First-principles data

## hydrogen interstitial (H_i) in amorphous In-Sn oxide with In:Sn = 5:1, EF = E_CBM, μ = ½E(H2)
HISS results
remark: a learned potential made the glass; not checked against measurements
standard deviation over sites of the formation energy (charge +1): 0.25 eV
standard deviation over sites of the formation energy (charge -1, counting only the hydride at -1): 0.44 eV

## chlorine interstitial (Cl_i) in amorphous Ga-Zn oxide with Ga:Zn = 1:1, EF = E_CBM, μ = ½E(Cl2)
HSE06 (relaxed in HSE06) results
remark: a learned potential made the glass; not checked against measurements
standard deviation over sites of the formation energy (charge -1): 0.51 eV

## H_i defect in amorphous In-Hf-Zn oxide, cation ratio In:Hf:Zn = 3:1:2, EF = E_CBM, μ = ½E(H2)
HISS results
remark: a learned potential made the glass; not checked against measurements; some of its traps are shallow in r2SCAN, and may ionise in a larger cell
standard deviation over sites of the formation energy (charge -1): 0.42 eV

## O_i defect in amorphous In-Ga-Zn oxide, cation ratio In:Ga:Zn = 5:1:6, EF = E_CBM, μ = ½E(O2)
DFT-r2SCAN results
remark: a learned potential made the glass; not checked against measurements, and a related check on crystals missed
standard deviation over sites of the formation energy (charge -2): 0.28 eV

## V_O in amorphous In-Al-Zn-O (In:Al:Zn = 3:1:2 at. ratio), EF = E_CBM, μ = ½E(O2)
DFT-HSE06 results
remark: a learned potential made the glass; not checked against measurements
standard deviation over sites of the formation energy (charge +2): 0.70 eV

## substitutional chlorine impurity (Cl_O) in amorphous In-Ga-Zn-O of composition In:Ga:Zn = 4:2:3, Fermi level at the conduction-band minimum, relative to ½Cl2 and ½O2
DD-PBE0 results
remark: a learned potential made the glass; not checked against measurements; some of its traps are shallow in r2SCAN, and may ionise in a larger cell
standard deviation over sites of the formation energy (charge -1): 0.77 eV

## interstitial H in amorphous In2O3 (in cells of 150 atoms), EF = E_CBM, μ = ½E(H2)
DFT-HSE06 results
remark: a learned potential made the glass; not checked against measurements
standard deviation over sites of the formation energy (charge +1): 0.26 eV
standard deviation over sites of the formation energy (charge -1, counting only the hydride at -1): 0.38 eV

## hydrogen interstitial (H_i) in amorphous In-La oxide with In:La = 5:1, EF = E_CBM, μ = ½E(H2)
DD-PBE0 results
remark: a learned potential made the glass; not checked against measurements
standard deviation over sites of the formation energy (charge +1): 0.31 eV
standard deviation over sites of the formation energy (charge -1, counting only the hydride at -1): 0.35 eV

## O vacancy holding one H in amorphous In-Hf oxide (In:Hf = 5:1), Fermi level at the conduction-band minimum, relative to ½O2 and ½H2
DFT-r2SCAN results
remark: a learned potential made the glass; not checked against measurements
standard deviation over sites of the formation energy (charge +1): 0.38 eV

## V_O in amorphous Ga-Sn-Zn-O (Ga:Sn:Zn = 1:2:4 at. ratio), EF = E_CBM, μ = ½E(O2)
DFT-r2SCAN results
remark: a learned potential made the glass; not checked against measurements
standard deviation over sites of the formation energy (charge +2): 0.84 eV

## V_O defect in amorphous In-Sc oxide, In/Sc = 5/1, EF = E_CBM, μ = ½E(O2)
DFT-r2SCAN results
remark: a learned potential made the glass; not checked against measurements; at some sites another trap is over 1 eV lower
standard deviation over sites of the formation energy (charge 0): 0.68 eV

## interstitial H in amorphous InGaZnO4 (cooled at 3 K/ps), Fermi level at the conduction band minimum, against ½H2
DD-PBE0 results
remark: a learned potential made the glass; not checked against measurements
standard deviation over sites of the formation energy (charge +1): 0.20 eV

## F_i defect in amorphous In-Ga-Zn oxide, cation ratio In:Ga:Zn = 2:3:1, EF = E_CBM, μ = ½E(F2)
DFT-r2SCAN results
remark: a learned potential made the glass; not checked against measurements
standard deviation over sites of the formation energy (charge -1): 0.27 eV

## O-site N in amorphous Ga-Zn mixed oxide ([Ga]:[Zn] = 1:2), Fermi level at the conduction-band minimum, relative to ½N2 and ½O2
HISS results
remark: a learned potential made the glass; not checked against measurements, and a related check on crystals missed; a single hole may be bound too weakly
standard deviation over sites of the formation energy (charge 0): 0.21 eV

## hydrogen interstitial (H_i) in amorphous In-W oxide with In:W = 14:1, EF = E_CBM, μ = ½E(H2)
DFT-HSE06 results
remark: a learned potential made the glass; not checked against measurements; single trapped electrons weren't searched, and may be lower in hybrids
standard deviation over sites of the formation energy (charge +1): 0.25 eV
standard deviation over sites of the formation energy (charge -1, counting only the hydride at -1): 0.22 eV

## V_O defect in amorphous In-Sn oxide, In/Sn = 1/1, EF = E_CBM, μ = ½E(O2)
DFT-HSE06 results
remark: a learned potential made the glass; not checked against measurements; some of its traps are shallow in r2SCAN, and may ionise in a larger cell
standard deviation over sites of the formation energy (charge 0): 0.54 eV